Computed values

We ran r2SCAN+rVV10 on the reaction NH2* + MeOH → OMe* + NH3 (surface group's replacement) on (10-10) surface of GaN with one NH2 group on each outermost gallium atom and one hydrogen atom on each outermost nitrogen atom (0.99 nm² surface cell) (remark: not checked against measurements) and found that its adsorption energy before reaction (negative if bound) is -0.69 eV, its reaction energy (from the separated reactants to the separated products) is -0.47 eV, its reaction energy (from the separated reactants to the adsorbed products, before desorption) is -0.71 eV and its desorption energy of the gaseous product is 0.24 eV.
When an H atom (neighbours Ga at 1.55 Å (which has 3 O); nearest O at 2.73 and 2.77 Å) at an O vacancy holding one H (charge +1; as H on metal; the missing O was bonded to 1 In and 2 Ga; nearest metals Ga at 1.6 Å, Ga at 2.8 Å, In at 2.8 Å, In at 2.9 Å and Zn at 3.2 Å) in amorphous In-Ga-Zn oxide (In:Ga:Zn = 1:2:1) is calculated with HSE06 on r2SCAN geometries (remark: such values missed their lab check, which had only other elements; a learned potential made the glass), the quadrupole coupling C_Q of ²H is 0.078 MHz and the field-gradient asymmetry η is 0.09.
When the band of the O-H stretch of OH bonded to three Mo (one mode per cell) at the reacting site after the step H2O → OH* + H* (H2O dissociates at a bond to H) on half a monolayer of O in threefold-hollow sites on Mo(110), 2×1 (1.1 nm² supercell) is calculated with DFT-PBEsol (remark: not checked against measurements; the product may have lower forms), the infrared intensity (per cell, field normal to the surface) is 39 km/mol.
When the reaction Ge-Se + HCl → Ge-Cl + H-Se of one molecule with one Ge-Se bond in GeSe (amorphous) (for one 2.55 Å Ge–Se bond chosen for its low-energy transition state, attacked Ge coordinated by 2 Se, leaving Se by 2 Ge, Ge–Se–Ge angle 107°) is calculated with PBE0-D3(BJ) on r2SCAN+rVV10 geometries (remark: the same calculation in r2SCAN+rVV10 missed its lab check on reaction energies; a learned potential made the glass; the attacked bond doesn't fully break), the reaction energy (from the free gas and the empty glass, negative if favourable) is 0.00 eV.
When an O atom (bonded to 3 In and 1 Zn; 3.25 Å from the defect) at an O vacancy (charge 0; the missing O was bonded to 3 In and 1 Zn; nearest metals Zn at 1.5 Å, In at 2.1 Å, In at 2.1 Å, In at 2.6 Å and In at 3.5 Å) in a-InGaZnO (In:Ga:Zn = 2:1:1) is calculated with HSE06 on r2SCAN geometries (remark: such values missed their lab check; a learned potential made the glass; it may ionize in a larger cell), the quadrupole coupling C_Q of ¹⁷O is 2.92 MHz.
When a Si dangling bond (backed by two O and one Si) with As in place of the Si near the interface of SiO2 on Si(001) (model 2) (z = 0.9 Å into amorphous SiO2, with z = 0 at interface 1) is calculated with DFT-HSE06 (remark: one site in one model; the defect moves or rebonds away from this site; not checked against measurements), the passivation reaction energy (negative if exothermic) exchanging atoms with grey As and Si (Fermi level at mid-gap of Si) is 2.40 eV.
We ran r2SCAN ΔSCF on r2SCAN+rVV10 geometries on a surface Al atom (bonded to 9 Al, and to Si of the adsorbate; 0.2 Å above the adsorbate-free surface's top heavy atom) beside reacted Si2Cl6 (split into Cl5Si2 (on Al) and Cl (on Al)) on adsorbate-free Al (111) facet (surface coverage 0.91 nm⁻²) (remark: its lab check passed, but had no case like this; other products may be lower) and found that its core-level Al 2p3/2 binding energy (from the Fermi level, calibrated to one measured line) is 72.57 eV, its core-level Al 2p3/2 binding-energy shift (relative to the substrate's own line) is -0.08 eV, its initial-state part of the Al 2p3/2 shift (relative to the substrate's own line) is -0.11 eV and its final-state (screening) part of the Al 2p3/2 shift (relative to the substrate's own line) is 0.03 eV.
When an O atom (bonded to 1 In and 3 Zn; 2.75 Å from the defect) at an O vacancy holding two H (charge +2; as one H on metal and a hydroxyl; the missing O was bonded to 3 In and 1 Zn; nearest metals Zn at 1.7 Å, In at 2.0 Å, In at 2.6 Å, In at 3.0 Å and In at 3.6 Å) in a-In-Zn-O (cation ratio In:Zn = 1:3) is calculated with DFT-r2SCAN (remark: such values missed their lab check; a learned potential made the glass), the quadrupole coupling C_Q of ¹⁷O is 3.47 MHz and the field-gradient asymmetry η is 0.23.